{"formula": "niobium subnitride", "sg": "P-31m", "case": "solute K atoms, chemical-potential range limited by precipitation of the pure elements or by vacancies forming spontaneously, without other compounds as competing phases", "xc": "optB86b-vdW on r2SCAN geometries", "remark": "the same calculation in r2SCAN missed its lab check", "Nb-rich equilibrium activation enthalpy of diffusion via V_Nb, with its most stable site as the zero of energy [eV]": 6.00, "equilibrium Ea for Nb-vacancy-assisted diffusion from the ground-state site, N-rich [eV]": 4.43}